Compound  Space group  Theory  Result
Ba3IrC4  C2/m  r2SCAN meta-GGA  V/N 21.9 A^3/atom
C24H20N2O10Pb2  P-1  r²SCAN+rVV10  elastic constant C11 41.8 GPa; elastic constant C12 6.6 GPa; elastic constant C13 19.2 GPa; elastic constant C22 40.8 GPa; elastic constant C23 6.6 GPa; elastic constant C33 23.2 GPa